When BAs [F-43m, cubic] (compressed along the [111] axis, cell otherwise free to relax) is calculated with r²SCAN, the length of the most stretched B–As bond at 26% compressive strain is 2.133 Å.